First-principles data

(110) TiNbRu2 surface (P4/mmm), 6.6 Å slab by DFT-PBE (remark: doubtful) -> near-Fermi-level density of states (DOS, window half-width ≈ 0.2 eV) 0.808 states/eV per atom
(010) ordered NbW0.5Mo0.5 surface (Cmm2), 9.2 Å slab by DFT-PBEsol -> near-Fermi-level density of states (DOS, window half-width ≈ 0.2 eV) 0.899 states/eV per atom